Simulation summary

Calculations on CaHgO2 (R-3m) with an optimally tuned hybrid (PBE-based, with a spin-orbit correction) yield an offset of the lowest direct gap above the band gap, calculated with the optimally tuned hybrid of 0.45 eV.